Computed values

Task: estimate the PET-MAD-S 1.6 (machine-learned potential) result for Mg2Cd3ZnS6 (P-4m2).
Answer: lowest zone-center optical phonon frequency (negative if imaginary) 41.89 cm^-1, κl,avg (300 K) 9.607 W/m·K, phonon thermal conductivity perpendicular to the c-axis at room temperature 10.40 W/m·K, κL,c(300 K) 8.013 W/m·K and κl,avg (300 K, no isotope scattering) 9.954 W/m·K

Q: What does PET-MAD-S 1.6 (machine-learned potential) give for RhLiS2 (P-3m1)?
A: The lowest zone-center optical phonon frequency (negative if imaginary) is 195.9 cm^-1.

Q: What does r2SCAN give for AlGa3As2Sb2 (Pmm2)?
A: The lowest zone-center optical phonon frequency (negative if imaginary) is 54.91 cm^-1, the κl,avg (300 K) is 25.95 W/m·K and the κl,avg (300 K, no isotope scattering) is 26.41 W/m·K.

Q: What does r2SCAN give for NiCuO2 (C2/m) (ε_biax = -0.5% in the (001) plane) (remark: doubtful)?
A: The lowest zone-center optical phonon frequency (negative if imaginary) is 145.4 cm^-1.